BaSrSc2S6 [Cm] by r2SCAN → static dielectric constant 13.2
SrRhGe3 [I4mm] by vdW-DF2 → formation energy -0.50 eV/atom
Ga2Al2B3P7 [I-4m2] by r2SCAN → formation energy -0.33 eV/atom
Mg4TeO7 [R3] by LDA → formation energy -1.61 eV/atom